Computed values

A (110) slab of tetragonal Co2Pd2Ni (I4mm) (3.7 Å thick) was studied in HSEsol, where its computed band gap equals 0.0 eV.